TlSnS2O8 (R-3) by DFT (r2SCAN) → ⟨V_Bader⟩(Tl) 30.1 Å³, ⟨V_Bader⟩(Sn) 13.9 Å³, ⟨V_Bader⟩(S) 3.6 Å³, ⟨V_Bader⟩(O) 15.9 Å³
Cu8ZrSc3 (P3m1) by DFT (r2SCAN) → imaginary part of the interband dielectric function at 3 eV 11, imaginary part of the interband dielectric function at 5 eV 6.8
AuNi2Fe (I4/mmm) by DFT (r2SCAN) → ħω_p 6.16 eV, Fermi-surface rms average of vF 6.03 ×10⁵ m/s, bulk resistivity × electron mean free path 9.41 ×10⁻¹⁶ Ω m², smallest principal plasma frequency 5.80 eV, maximum plasma frequency 6.81 eV, ρ0λ along the best axis 7.36 ×10⁻¹⁶ Ω m²
NbZrO4 (P21/c) by DFT (r2SCAN) → Zr 4d partial density of states at the Fermi level per eV per Zr atom 0.051, Nb 4d partial density of states at the Fermi level per eV per Nb atom 0.83, O 2p partial density of states at the Fermi level per eV per O atom 0.051